DFT results

OFR2 gives tetragonal Al₄P₃As (#115) (ε_[100] = -0.8%, uniaxial) an atomic volume of 20.9 Å³/atom.
SevenNet-0 (machine-learned potential) gives hexagonal titanium zinc indium nitride (Ti₄ZnInN₂) (#187) an atomic volume of 13.8 Å³/atom.